First-principles data

rhombohedral Li7 O6 Ta1 (space group R3) | r2SCAN meta-GGA | directional harmonic mean hole mass ⟨1/mh*⟩⁻¹: 1.203 m_0
rhombohedral Ra1 S1 Sr1 Te1 (space group R3m) | r2SCAN meta-GGA | directional harmonic mean hole mass ⟨1/mh*⟩⁻¹: 0.533 m_0 | isotropic shear modulus μ (Hill approximation): 21.77 GPa | aggregate Young's modulus Y (VRH): 54.67 GPa | C11: 62.05 GPa | C12: 21.71 GPa
face-centered cubic Kr | PBEsol+D3+SOC | directional harmonic mean hole mass ⟨1/mh*⟩⁻¹: 1.903 m_0
Ca3Sc3Sn2TaO14 (space group P321), at 12 GPa | GGA-PBEsol | directional harmonic mean hole mass ⟨1/mh*⟩⁻¹: 1.641 m_0
triclinic C₁₇H₁₅AsO₄ (space group P1) | r2SCAN+D3(BJ)-ATM | directional harmonic mean hole mass ⟨1/mh*⟩⁻¹: 2.873 m_0
tetragonal As1 Ba2 F2 Mg2 Sb1 (space group P4mm) | optB88-vdW (remark: doubtful) | directional harmonic mean hole mass ⟨1/mh*⟩⁻¹: 0.483 m_0
cubic Cs2 F6 Li1 N1 (space group Fm-3m), under 9 GPa | GLLB-SC (remark: doubtful) | directional harmonic mean hole mass ⟨1/mh*⟩⁻¹: 1.713 m_0
PbTiTeO6 (space group P-6c2) | mBEEF | directional harmonic mean hole mass ⟨1/mh*⟩⁻¹: 0.666 m_0